Simulation summary

* trigonal Pd-Ag-Sn compound Pd4Ag5Sn3 in No. 156: DFT (PBEsol) formation energy -0.24 eV per atom
* HfSSe in P3m1: PBE+rVV10L (remark: doubtful: it includes the strain energy of another functional's geometry) formation energy -1.48 eV per atom
* orthorhombic ordered Ga0.8Al0.2P in No. 44: DFT (PBEsol) (remark: doubtful: it includes the strain energy of another functional's geometry) formation energy -0.42 eV per atom
* La4ScIn3O12 in P-1: DFT (PBEsol) formation energy -2.87 eV per atom
* orthorhombic Ba-Pb compound BaPb in No. 63: PET-OMat-S (machine-learned potential) formation energy -0.59 eV per atom [expt.: formation enthalpy = -36 kcal/mol, or -0.781 eV/atom (298 K)]
* tetragonal rubidium cadmium iodide (Rb2CdI4) in No. 139: PET-MAD-S 1.6 (machine-learned potential) formation energy -1.41 eV per atom
* orthorhombic cadmium magnesium zinc oxide (CdMg2ZnO4) in No. 38: MACE-MPA-0 (machine-learned potential) formation energy -2.02 eV per atom
* tetragonal barium titanium ruthenium oxide (Ba2TiRuO6) in No. 123: MACE-MPA-0 (machine-learned potential) formation energy -2.55 eV per atom
* chalcopyrite ZnSiP2 in No. 122: DFT-LDA formation energy -0.34 eV per atom [expt.: formation enthalpy = -123.9 kJ/mol]
* MoSn2 in P6222: DFT (PBEsol) (remark: doubtful: it includes the strain energy of another functional's geometry) formation energy 0.11 eV per atom
* YSc4N5 in Immm: DFT (PBEsol) formation energy -2.01 eV per atom
* monoclinic indium gallium aluminum phosphide (InGa2AlP4) in No. 6: r2SCAN meta-GGA formation energy -0.52 eV per atom
* orthorhombic ordered Ge0.5Si0.5O2 in No. 20: PBE+D3(BJ) formation energy -2.11 eV per atom
* Mg4AsCl5 in P-62m: DFT (PBEsol) formation energy -1.46 eV per atom
* AlInPAs in I212121: LAK (remark: doubtful: it includes the strain energy of another functional's geometry) formation energy -0.56 eV per atom
* hexagonal TiSiC2 in No. 186: RPBE (remark: doubtful: it includes the strain energy of another functional's geometry) formation energy -0.11 eV per atom
* MoReS4 in Pm: PBE+D3(BJ) formation energy -0.71 eV per atom
* trigonal ordered Hg0.5Zn0.5Se in No. 156: DFT (PBE) (remark: doubtful: it includes the strain energy of another functional's geometry) formation energy -0.42 eV per atom
* monoclinic B3Al2As5 in No. 5: PET-MAD-S 1.6 (machine-learned potential) formation energy -0.14 eV per atom
* hexagonal ordered GaS0.5Se0.5 in No. 187: r2SCAN+D3(BJ) formation energy -0.75 eV per atom
* rhombohedral Cu3VSeS3 in No. 160: DFT-LDA formation energy -0.64 eV per atom
* cubic Sr2HfGeO6 in No. 225: MACE-MPA-0 (machine-learned potential) formation energy -2.99 eV per atom
* cubic ordered InSb0.25P0.75 in No. 215: PET-OMat-S (machine-learned potential) formation energy -0.16 eV per atom
* InN in F-43m: PBE+D3 (remark: doubtful: it includes the strain energy of another functional's geometry) formation energy 0.04 eV per atom [expt.: InN (P63mc): formation enthalpy = -4.8 kcal/mol (298 K)]